1. HfZr₇C₅N₃ (Cm): r2SCAN+rVV10 (remark: doubtful: it includes the strain energy of another functional's geometry) mixing energy relative to HfZr₇N₈ and HfZr₇C₈ in the C2/m structure -56.84 meV/atom